Simulation summary

r2SCAN+rVV10 gives niobium dioxyfluoride (P-6m2) a mean atomic volume of 16.2 Å³ per atom.
DFT-PBEsol predicts that Heusler ScCu2In (Fm-3m) has an ωln of 13.5 meV and an electron–phonon coupling constant times mean square phonon energy of 83 meV².